Simulation summary

[HSE06@PBE] (010)-oriented AgBi₂S₃Cl surface (P2₁/m), 9.9 Å film: VBM depth below vacuum = 5.92 eV
[PBEsol] Cd4ZnS4Te (I-4m2), (100) surface, 6.2 Å film: VBM depth below vacuum = 5.12 eV